Formula & Space group & System & Theory & Calculated energy band gap [eV] \\
\hline
Mg2NF & I41/amd & (110) surface, 4.4 Å film & hybrid DFT (HSE06) & 1.09 \\